formula, space group, case, lab value, theory, remark, result
rhombohedral GeS6Sn2, "R-3, No. 148", at 3 GPa, -, r2SCAN+rVV10, -, hole conductivity effective mass (directional harmonic mean) 0.648 m₀
orthorhombic GePb2SSn2Te4, "Imm2, No. 44", biaxially strained by -1% in the (001) plane, -, PBEsol, -, hole conductivity effective mass (directional harmonic mean) 0.073 m₀; E_strain 2.828 meV per atom; mean in-plane stress σ_∥ (positive = tensile) -1.436 GPa
hexagonal Na2SSe, "P6_3mc, No. 186", biaxially strained by -1.6% in the (10-10) plane, -, vdW-DF2, doubtful, hole conductivity effective mass (directional harmonic mean) 0.751 m₀
triclinic GeMg4Sb8Sn3, "P1, No. 1", -, -, TPSS, -, hole conductivity effective mass (directional harmonic mean) 0.151 m₀
orthorhombic indium(II) sulfide, "Pnnm, No. 58", -1.5% [100] uniaxial strain, -, TASK, -, hole conductivity effective mass (directional harmonic mean) 0.717 m₀
hexagonal At2Ge, "P6_3mc, No. 186", at the lattice parameters of SnAt2, -, GAM, doubtful, hole conductivity effective mass (directional harmonic mean) 0.775 m₀
monoclinic O8SiY4, "C2/m, No. 12", at 3 GPa, -, mBJ, doubtful, hole conductivity effective mass (directional harmonic mean) 6.668 m₀
chalcopyrite zinc silicon diphosphide, "I-42d, No. 122", biaxially strained by -1.6% in the (001) plane, unstrained ZnSiP2 (I-42d): hole mass = 0.4 m_e, mBJ, -, hole conductivity effective mass (directional harmonic mean) 0.362 m₀